First-principles data

| formula | method | remark | result |
|---|---|---|---|
| WTeS on GeS | r2SCAN+rVV10 with HSE06 band edges | - | electron barrier from the lower sheet into the upper -1.23 eV |
| amorphous Ga0.7Al0.3O1.5 on 4H-SiC | dielectric-dependent PBE0 | a learned potential made the glass | computed insulator gap 5.38 eV |